First-principles data

compound & space group & method & longest Co bond length in the first coordination shell [Å] \\
\hline
Fe3CoNi2 & Pmmm & DFT (PBE) & 2.543 \\